Computed values

Calculations on Mo(C6H6)2 adsorbed on a full inhibitor layer of acetic acid (bound by AcOH + OH* → C2H3O2* + H2O; 5.4 per nm²), less one molecule per cell, on a-Al2O3 with an OH site density of 7.2 sites/nm² (1.11 nm² surface unit cell) with transition-state theory on HSE06-D3(BJ)//r2SCAN+rVV10 (remark: not checked against measurements; a structure isn't fully relaxed; one patch of a glass that a learned potential made; the reference layer relaxed to a lower form; the slab has a lower form; with estimated vibrations) yield an Arrhenius Ea for molecular desorption at 250 °C of 0.68 eV, a log10 of the first-order rate constant for molecular desorption in s⁻¹ at 150 °C of 8.3, a log10 of the first-order rate constant for molecular desorption in s⁻¹ at 250 °C of 9.9 and a log10 of the first-order rate constant for molecular desorption in s⁻¹ at 350 °C of 10.9. With transition-state theory on optB88-vdW//r2SCAN+rVV10, we obtain for HfCl4 adsorbed on a full inhibitor layer of N,N-dimethylaniline (bound by PhNMe2 → C8H10N* + ½ H2; 2.0 per nm²), less one molecule per cell, on W(110) (clean surface) (1.48 nm² surface unit cell) (remark: not checked against measurements; with estimated vibrations) an Arrhenius Ea for molecular desorption at 250 °C of 3.17 eV, a log10 of the first-order rate constant for molecular desorption in s⁻¹ at 150 °C of -19.5, a log10 of the first-order rate constant for molecular desorption in s⁻¹ at 250 °C of -12.2 and a log10 of the first-order rate constant for molecular desorption in s⁻¹ at 350 °C of -7.3. Calculations on HfI4 adsorbed on a full inhibitor layer of butanal (bound by butanal → C4H7O* + ½ H2; 3.8 per nm²) on Ru(0001) (clean surface) (1.57 nm² surface unit cell) with transition-state theory on r2SCAN+rVV10 (remark: not checked against measurements; it binds more strongly between the inhibitors; with estimated vibrations) yield an Arrhenius Ea for molecular desorption at 250 °C of 0.51 eV, a log10(A_des / s⁻¹) for molecular desorption at 250 °C of 17.8, a log10 of the first-order rate constant for molecular desorption in s⁻¹ at 150 °C of 11.6 and a log10 of the first-order rate constant for molecular desorption in s⁻¹ at 250 °C of 12.8. Calculations on MoCl5 adsorbed on a full inhibitor layer of butylamine (bound by BuNH2 → C4H11N*; 1.7 per nm²) on amorphous Si3N4 with 4.3 NH2 and 4.3 NH per nm² (1.16 nm² cell) with transition-state theory on HSE06-D3(BJ)//r2SCAN+rVV10 (remark: not checked against measurements; its electronic state is in doubt; one patch of a glass that a learned potential made; the slab has a lower form; with estimated vibrations) yield an Arrhenius Ea for molecular desorption at 400 °C of 2.64 eV, a log10 of the first-order rate constant for molecular desorption in s⁻¹ at 250 °C of -6.3, a log10 of the first-order rate constant for molecular desorption in s⁻¹ at 400 °C of -0.7 and a log10 of the first-order rate constant for molecular desorption in s⁻¹ at 550 °C of 2.9. Calculations on diethylzinc adsorbed on a full inhibitor layer of (dimethylamino)trimethylsilane (bound by SiMe3(NMe2) + H* → SiC3H9* + C2H7N; 2.8 per nm²), less one molecule per cell, on amorphous SiO2 with 4.1 OH per nm² (1.45 nm² cell) with transition-state theory on ωB97M-V//r2SCAN+rVV10 (remark: not checked against measurements; one patch of a glass that a learned potential made; the slab has a lower form; with estimated vibrations) yield an Arrhenius Ea for molecular desorption at 250 °C of 0.72 eV, a log10 of the first-order rate constant for molecular desorption in s⁻¹ at 150 °C of 8.4, a log10 of the first-order rate constant for molecular desorption in s⁻¹ at 250 °C of 10.0 and a log10 of the first-order rate constant for molecular desorption in s⁻¹ at 350 °C of 11.1. Calculations on bis(dimethylamino)dimethylsilane adsorbed on a-HfO2 with an OH site density of 6.7 sites/nm² (1.19 nm² surface unit cell) with transition-state theory on HSE06-D3(BJ)//r2SCAN+rVV10 (remark: not checked against measurements; one patch of a glass that a learned potential made) yield an Arrhenius Ea for molecular desorption at 250 °C of 1.22 eV, a log10 of the first-order rate constant for molecular desorption in s⁻¹ at 150 °C of 5.3, a log10 of the first-order rate constant for molecular desorption in s⁻¹ at 250 °C of 8.1, a log10 of the first-order rate constant for molecular desorption in s⁻¹ at 350 °C of 10.0 and a log10 of the first-order rate constant for molecular desorption in s⁻¹ at 450 °C of 11.3. With transition-state theory on optB88-vdW//r2SCAN+rVV10, we obtain for RuO4 adsorbed on a full inhibitor layer of 1,3-dimethylimidazol-2-ylidene (bound by IMe → C5H7N2* + ½ H2; 3.4 per nm²), less one molecule per cell, on Cu(111) (clean surface) (1.48 nm² surface unit cell) (remark: not checked against measurements; the inhibitors move aside, over an unknown barrier; with estimated vibrations) an Arrhenius Ea for molecular desorption at 250 °C of 3.13 eV, a log10 of the first-order rate constant for molecular desorption in s⁻¹ at 150 °C of -20.3, a log10 of the first-order rate constant for molecular desorption in s⁻¹ at 250 °C of -13.1 and a log10 of the first-order rate constant for molecular desorption in s⁻¹ at 350 °C of -8.3. Calculations on HfCl4 adsorbed on clean TiN(100) (1.16 nm² surface unit cell) with transition-state theory on rev-vdW-DF2//r2SCAN+rVV10 (remark: not checked against measurements) yield an Arrhenius Ea for molecular desorption at 250 °C of 3.08 eV, a log10 of the first-order rate constant for molecular desorption in s⁻¹ at 150 °C of -18.4, a log10 of the first-order rate constant for molecular desorption in s⁻¹ at 250 °C of -11.3, a log10 of the first-order rate constant for molecular desorption in s⁻¹ at 350 °C of -6.6 and a log10 of the first-order rate constant for molecular desorption in s⁻¹ at 450 °C of -3.2.